DFT results

We ran r²SCAN on wurtzite ZnO co-doped with Li (8.33% of cation sites) and Sc (8.33% of cation sites) (stress-free, one quasi-random Zn40Li4Sc4O48 cell, single domain) (remark: not checked against measurements) and found that its e33 is 1.28 C m⁻², its e31 is -0.66 C m⁻², its e15 is -0.43 C m⁻² and its effective e31 of a clamped film is -1.45 C m⁻².

When atomic N adsorbed on diamond(100)-(2×1), with one H on each dimer atom (coverage 0.99 per nm², reacted: NH (with H from the surface, on C)) is calculated with RPBE-D3//r2SCAN+rVV10 (remark: not checked against measurements; other products may be lower), the reactive adsorption energy relative to the gas-phase molecule (negative = exothermic) is -3.09 eV.

We ran PBEsol on r2SCAN+rVV10 geometries on a freestanding HfO2 membrane with (101) faces and 6 cation layers, derived from the tetragonal P42/nmc polymorph (indexed on a 3.6 × 3.6 × 5.2 Å cell, 1×2 cell, bare, doped with 2 La for Hf and 1 O vacancy per 89 Å² cell, dopants in the outermost cation layer) (remark: the same calculation in r2SCAN+rVV10 missed its lab check; the doped film is only metastable; the doped film is only metastable with the dopants in the middle) and found that its La segregation energy with respect to the middle of the slab (negative values favour segregation) is -1.659 eV per La.

When Mo on Al's site in B2 RuAl (Pm-3m) is calculated with r²SCAN (remark: not checked against measurements), the isotropic elastic dipole (positive for lattice expansion) is 4.4 eV.

When an O atom (bonded to 2 In and 1 Ga at 1.87 to 2.53 Å) in amorphous mixed oxide of indium, gallium and zinc in the atomic proportions 2:2:1 (defect-free, quenched sample 5) is calculated with LAK on r2SCAN geometries (remark: such values missed their lab check; a learned potential made the glass), the ¹⁷O quadrupole coupling constant (C_Q) is 3.11 MHz.

When an In atom (bonded to 6 O at 2.11 to 2.44 Å) in low-density amorphous structure of InGaZnO4 at 5.24 grams per cubic centimetre (defect-free, quenched sample 4) is calculated with r²SCAN (remark: such values missed their lab check, which had only other elements; a learned potential made the glass), the C_Q(¹¹⁵In) is 212 MHz and the quadrupole asymmetry parameter η is 0.82.

We ran r2SCAN-D4//ωB97X-D3(BJ) on dissociative electron ionisation of isolated IrBr(CO) (products: IrBr, CO⁺, 2 e⁻) (remark: not checked against measurements) and found that its thermochemical threshold Eth(0 K) is 16.73 eV.

When gaseous Rh(OAc) (name: (acetato)rhodium) is calculated with B2GP-PLYP-D3(BJ)//ωB97X-D3(BJ) (remark: not checked against measurements; a ground state's spin is unsure), the EA_adiab is 0.97 eV and the vertical photodetachment energy of the anion is 1.34 eV.

When the O⁻ + CHF2 dissociation channel of isolated CHF2O⁻ (parent molecule: difluoromethoxy radical) is calculated with ωB97M-V//ωB97X-D3(BJ) (remark: not checked against measurements), the D(0 K) is 6.54 eV.

When an O atom (bonded to 1 In and 3 Zn; 3.36 Å from the defect) at an O vacancy (charge +2; the missing O was bonded to 3 In and 2 Zn; nearest metals In at 2.5 Å, In at 2.5 Å, Zn at 2.5 Å, In at 2.6 Å and Zn at 2.7 Å) in amorphous In-Zn oxide (In:Zn = 1:5) is calculated with r²SCAN (remark: not checked against measurements; a learned potential made the glass; without the cell's charged background, about 0.2 eV higher per unit of positive charge; with the core hole its sign may differ), the initial-state ΔBE(O 1s) vs. the O mean in the defect-free film is -0.27 eV and the initial-state chemical shift of the O 1s XPS binding energy from the same atom's defect-free value is 0.12 eV.

We ran r2SCAN+rVV10 on a 2-atom Al cluster on bare WC(0001), ending in W (lowest flat-lying form) and found that its closest Al···Al contact within the cluster is 2.64 Å, its shortest adsorbate–W(surface) distance is 2.60 Å, its net spin magnetisation of the cluster by Hirshfeld partitioning is 0.6 μ_B and its E_adh, frozen free-cluster reference (positive = bound) is 6.17 eV.

When gaseous NbMe (name: methylniobium) is calculated with PBE0-D3(BJ)//ωB97X-D3(BJ) (remark: not checked against measurements), the vertical ionization energy is 6.86 eV, the adiabatic ionisation potential (AIP) is 6.76 eV and the VEA is 0.47 eV.

When a Ga atom (bonded to 1 H at 1.54 Å and 3 N at 1.97 to 2.00 Å; 0.7 Å into the GaN from the interface) in a stack of Si3N4 film on the GaN(1-100) substrate is calculated with HSE06 ΔSCF (remark: atoms' shifts narrowly missed their lab check; one small model of the interface), the ΔEB(Ga 2p) referenced to the average line position inside the GaN is -0.24 eV.

When the loss of one F atom from adsorbed AlF2I to the Al/Co-terminated CoAl(110) surface, leaving AlFI* and F* is calculated with harmonic transition-state theory on optB88-vdW//rev-vdW-DF2 (remark: the same calculation in rev-vdW-DF2 missed its lab check on barriers), the reactive sticking coefficient at 300 °C (log10) is 0.0.

When HfCl4 adsorbed on a full inhibitor layer of butanal (bound by butanal → C4H7O* + ½ H2; 5.6 per nm²), less one molecule per cell, on clean (100) surface of TiN (1.78 nm² cell, gas at 10 Pa) is calculated with transition-state theory on rev-vdW-DF2//r2SCAN+rVV10 (remark: not checked against measurements; it binds more strongly between the inhibitors; with estimated vibrations), the log10 of the equilibrium fractional coverage of the molecular (non-dissociated) precursor state at 250 °C, ignoring its reactions is -10.9.

We ran scalar-relativistic LDA on an isolated pair of neutral Al and Ca atoms (lowest electronic state found, classical scattering by the repulsive part of the potential, by centre-of-mass energy) (remark: not checked against measurements) and found that its σMT(E = 100 eV) is 3.30 Å², its σMT(E = 300 eV) is 1.73 Å², its σMT(E = 1000 eV) is 0.752 Å² and its σMT(E = 3000 eV) is 0.324 Å².

We ran ωB97M-V//ωB97X-D3(BJ) on the homogeneous gas-phase protolytic reaction between WOF4 and HCOOH producing WO(HCOO)F3 and HF (remark: this method missed its lab check on transition metals' reaction enthalpies) and found that its 298 K reaction enthalpy is 14.7 kJ/mol, its reaction Gibbs energy ΔrG at 100 °C and 1 bar is 23.7 kJ/mol, its reaction Gibbs energy ΔrG at 200 °C and 1 bar is 25.8 kJ/mol, its reaction Gibbs energy ΔrG at 300 °C and 1 bar is 27.7 kJ/mol and its reaction Gibbs energy ΔrG at 400 °C and 1 bar is 29.5 kJ/mol.

We ran ωB97X-D3(BJ) on gaseous LaCl3(AsH3)⁻ (doublet, anion of: (arsine)trichlorolanthanum) and found that its ZPE is 0.720 eV, its minimum harmonic frequency ω_min is 32 cm^-1 and its highest harmonic vibrational frequency is 2288 cm^-1.

We ran r²SCAN on hcp Ru (11-21)[1-100] symmetric tilt grain boundary containing Cu (one solute atom per 0.84 nm²) (remark: not checked against measurements; the host has moments that may be an artifact) and found that its E(solute at its most stable site on either fracture surface) − E(solute on a substitutional site in bulk Ru) is -1.43 eV.

We ran CCSD(T)//ωB97X-D3(BJ) on the capture of a free electron by vapor-phase InF2(OH) with dissociation to InF2⁻ + OH (remark: not checked against measurements) and found that its thermochemical threshold Eth(0 K) is 0.28 eV.

We ran r2SCAN + Boltzmann transport with a constant mean free path on NiSc3Si3 (C2/m) (r2SCAN structure, axes b < a < c) (remark: not checked against measurements) and found that its transverse orbital magnetoresistance Δρ/ρ at Bλ = 100 T nm (averaged over three axes) is 1.9 %, its transverse orbital magnetoresistance Δρ/ρ at Bλ = 1000 T nm (averaged over three axes) is 46 %, its longitudinal orbital magnetoresistance Δρ/ρ at Bℓ = 100 T nm, averaged over three axes is 1.1 % and its longitudinal orbital magnetoresistance Δρ/ρ at Bℓ = 1000 T nm, averaged over three axes is 28 %.

We ran ωB97M-V//ωB97X-D3(BJ) on the gas-phase ion-pair formation e⁻ + Mo(CO)5(PMe3) → Mo(CO)5⁻ + PMe3⁺ + e⁻ (remark: not checked against measurements) and found that its thermochemical threshold Eth(0 K) is 7.95 eV.

When Au_3 cluster on the clean GaN(10-10) surface (unreacted with the surface) is calculated with PBEsol (remark: the same calculation in r2SCAN+rVV10 missed its lab check; the flat form isn't level), the energy of the heaped or upright form less the flat-lying form is 0.41 eV.

We ran PBEsol + non-self-consistent spin-orbit coupling on rescaled r2SCAN geometries on a suspended (0001)-oriented film, 0.8 nm in thickness, of MoP (P-6m2) (5 atomic layers, both faces Mo-terminated, with 5.5 F atoms/nm² adsorbed in an ordered layer on the top face, 300 K, current along [11-20]) (remark: not checked against measurements) and found that its ballistic conductance per unit width at E − EF = -0.2 eV is 8.09 G₀/nm, its ballistic conductance per unit width at E − EF = -0.1 eV is 7.39 G₀/nm, its ballistic conductance per unit width at E − EF = +0.1 eV is 5.66 G₀/nm and its ballistic conductance per unit width at E − EF = +0.2 eV is 5.30 G₀/nm.

We ran r²SCAN on a Ga atom (bonded to 4 O; 3.34 Å from the defect) at an O vacancy (charge +2; the missing O was bonded to 1 In and 2 Ga; nearest metals Ga at 2.4 Å, In at 2.5 Å, Ga at 2.9 Å, Ga at 2.9 Å and Ga at 3.3 Å) in amorphous mixed oxide of indium, gallium and zinc in the atomic proportions 1:4:1 (remark: not checked against measurements; a learned potential made the glass; without the cell's charged background, about 0.2 eV higher per unit of positive charge; with the core hole its sign may differ) and found that its initial-state ΔBE(Ga 1s) vs. the Ga mean in the defect-free film is 0.15 eV and its initial-state chemical shift of the Ga 1s XPS binding energy from the same atom's defect-free value is 0.26 eV.

We ran BEEF-vdW on rescaled rev-vdW-DF2 geometries on one titanium atom replacing a host atom 1.9 Å beneath the (0001) face of ferromagnetic cobalt (remark: the same calculation in rev-vdW-DF2 missed its lab check on pure metals) and found that its substitution energy ΔE_sub (Ti source: solid Ti, Co sink: bulk ferromagnetic Co) is -0.58 eV and its E_seg (vs. equivalent site 4.0 Å deep, negative when this site is preferred) is -0.07 eV.

We ran LAK on r2SCAN geometries on a Ga atom (bonded to 4 O; 3.69 Å from the defect) at interstitial H (charge -1; as H on metal; nearest metals Ga at 1.6 Å, Ga at 2.1 Å, Ga at 2.8 Å, Ga at 2.8 Å and Ga at 3.5 Å) in amorphous Ga2O3 (remark: such values missed their lab check; a learned potential made the glass; usually not the lowest form at this charge) and found that its ⁷¹Ga quadrupolar coupling constant C_Q is 15.0 MHz.

When a Zn substitutional on Ga in GaSb is calculated with r2SCAN+rVV10 with HSE06 band edges (remark: this method missed its lab check), the highest stable charge state is 0.00 e and the minimum stable charge state is -1 e.

When gaseous c-C4H2F6 (name: 1,1,2,2,3,3-hexafluorocyclobutane) is calculated with PBE0-D3(BJ)//ωB97X-D3(BJ) (remark: not checked against measurements; the ion is at best metastable), the AEA to a markedly elongated anion structure is -0.24 eV and the VDE (pronounced bond lengthening in the anion) is 2.75 eV.

When HN(CH3)2* dissociation to CH3NHCH2* + H* at the (111) surface of copper is calculated with harmonic transition-state theory on RPBE//rev-vdW-DF2, the log10 of the forward rate coefficient in s⁻¹ at 200 °C is 1.8, the log10 of the forward rate coefficient in s⁻¹ at 300 °C is 3.9, the log10 of the forward rate coefficient in s⁻¹ at 400 °C is 5.3, the log10 of the reverse reaction rate per site in s⁻¹ at unit coverages and 300 °C is 12.0 and the reactive sticking coefficient at 300 °C (log10) is -13.0.

When gaseous Al(OSiH2OSiH2OSiH2OCH(CH3)2)(CH3)2 is calculated with ωB97X-D3(BJ), the electric dipole magnitude is 4.08 D.

We ran B3LYP-D4/C-PCM on the first transition state in the aqueous cleavage of the Ge-H bond of Ge(SiH3)2F-H (a cluster model of SiGe) by OH⁻ (3 further explicit waters, etchant at 1 mol/L, associative path; at this point: Ge-O forms and 2 H transfers) and found that its Ge–H distance to the leaving group is 1.538 Å, its magnitude of the unstable-mode frequency is 708 cm^-1, its length of the partially formed Ge-O bond is 2.544 Å and its attack angle relative to the bond to the leaving group is 79 degrees.